Simulation summary

Calculations on O-precovered Ru(10-15) (8.9 O per nm²) with adsorbed CO2 (in-plane cell area 1.35 nm²) with rev-vdW-DF2 (remark: this method missed its lab check on clean surfaces; the search may have missed a lower arrangement of the layer; it binds differently on the clean surface) yield a ΔE_ads relative to the clean surface (positive = weaker adsorption) of 0.85 eV.
With optB88-vdW//rev-vdW-DF2, we obtain for I-precovered Rh(111) (2.5 I per nm²) with adsorbed CH3C(O)CHC(CH2)O (in-plane cell area 1.57 nm²) (remark: the same calculation in rev-vdW-DF2 missed its lab check on clean surfaces; the clean surface's cell may differ in width) a ΔE_ads relative to the clean surface (positive = weaker adsorption) of -0.01 eV.
With optB88-vdW//rev-vdW-DF2, we obtain for CO2 adsorbed on Mo(110) with a precoverage of 10.7 CO nm⁻² (in-plane cell area 1.12 nm²) (remark: the same calculation in rev-vdW-DF2 missed its lab check on clean surfaces; it binds differently on the clean surface) a ΔE_ads relative to the clean surface (positive = weaker adsorption) of 1.35 eV.
Calculations on Ir(EtCp)(chd) adsorbed on Ir(111) precovered with 7.4 O per nm² (1.61 nm² cell, chd: 1,3-cyclohexadiene) with RPBE//rev-vdW-DF2 (remark: the same calculation in rev-vdW-DF2 missed its lab check on clean surfaces; includes a transfer of charge that depends on the cell, and is probably overstated; an adsorbed state may be short-lived; it binds differently on the clean surface) yield a ΔE_ads relative to the clean surface (positive = weaker adsorption) of -0.39 eV.
With optB88-vdW//rev-vdW-DF2, we obtain for atomic Al adsorbed on Al-terminated θ-CuAl2(001) precovered with 2.7 dmap per nm² (1.83 nm² cell, dmap: 1-dimethylamino-2-propoxide) (remark: the same calculation in rev-vdW-DF2 missed its lab check on clean surfaces; the surface itself rearranges; the search may have missed a lower arrangement of the layer; the clean surface's cell may differ in width) a ΔE_ads relative to the clean surface (positive = weaker adsorption) of 0.27 eV.
Calculations on MoF6 on Si-terminated tetragonal MoSi2(112) with 19.4 preadsorbed Mo atoms per nm² (in-plane cell area 1.24 nm²) with RPBE//rev-vdW-DF2 (remark: the same calculation in rev-vdW-DF2 missed its lab check on clean surfaces; the surface itself rearranges; the layer rearranges into a lower form than its reference; an adsorbed state may be short-lived; a ligand has nearly left the adsorbed molecule; it binds differently on the clean surface) yield a ΔE_ads relative to the clean surface (positive = weaker adsorption) of -2.07 eV.
With RPBE//rev-vdW-DF2, we obtain for SiH2Cl2_ad on the CoSi(100) facet terminated by both Co and Si in the presence of 20.5 preadsorbed cobalt atoms per nm² (in-plane cell area 1.17 nm²) (remark: the same calculation in rev-vdW-DF2 missed its lab check on clean surfaces; it may split as it lands; an adsorbed state may be short-lived; it binds differently on the clean surface) a ΔE_ads relative to the clean surface (positive = weaker adsorption) of 1.03 eV.
Calculations on SiH3SiHSiH3(ads) on CoSi2(111) (Si-term., 6.3 CH2CHCH2/nm² preadsorbed) (in-plane cell area 1.12 nm²) with r2SCAN+rVV10//rev-vdW-DF2 (remark: the same calculation in rev-vdW-DF2 missed its lab check on clean surfaces; the surface itself rearranges; an adsorbed state may be short-lived; a bond is so stretched that an adsorbate may be little more than its pieces; the search may have missed a lower arrangement of the layer; it binds differently on the clean surface) yield a ΔE_ads relative to the clean surface (positive = weaker adsorption) of 3.01 eV.
Calculations on NiCp adsorbed on Al/Ni-terminated NiAl(110) precovered with 12.2 Al per nm² (in-plane cell area 1.64 nm²) with optB88-vdW//rev-vdW-DF2 (remark: the same calculation in rev-vdW-DF2 missed its lab check on clean surfaces; the clean surface's cell may differ in width; it binds differently on the clean surface) yield a ΔE_ads relative to the clean surface (positive = weaker adsorption) of -0.81 eV.
Calculations on Ni(iPr-amd)2 adsorbed on Ni/Si-terminated NiSi(111) precovered with 2.6 Si per nm² (1.54 nm² cell, iPr-amd: N,N'-diisopropylacetamidinate) with r2SCAN+rVV10//rev-vdW-DF2 (remark: the same calculation in rev-vdW-DF2 missed its lab check on clean surfaces; the surface itself rearranges; the layer rearranges into a higher form than its reference, and a lower one may exist; it binds differently on the clean surface) yield a ΔE_ads relative to the clean surface (positive = weaker adsorption) of 0.31 eV.
Calculations on TiF4 on Si-terminated C54 TiSi2(111) with 17.6 preadsorbed Ti atoms per nm² (in-plane cell area 1.36 nm²) with optB88-vdW//rev-vdW-DF2 (remark: the same calculation in rev-vdW-DF2 missed its lab check on clean surfaces; the program warned about an electronic state; it binds differently on the clean surface) yield a ΔE_ads relative to the clean surface (positive = weaker adsorption) of -4.42 eV.